- TlPuF4 (thallium plutonium fluoride) (P4/mmm): r2SCAN meta-GGA magnitude of the spin contribution to the plutonium magnetic moment in the presence of SOC 4.35 μB
- Ag7S5 (C2/m): r2SCAN meta-GGA electron occupation of the 4d subshell per silver atom 9.7, mean energy of the filled silver 4d states measured from the Fermi level -3.84 eV, electron occupation of the 3p subshell per sulfur atom 4.8, mean energy of the filled sulfur 3p states measured from the Fermi level -3.24 eV
- Cr3S4 (chromium sulfide) (P63/m): r2SCAN meta-GGA Cr 3d contribution to N(E_F) in states per eV per Cr atom 0.74, S 3p contribution to N(E_F) in states per eV per S atom 0.18
- Sr2AgSi3 (Fmmm): r2SCAN meta-GGA bulk elastic modulus 62 GPa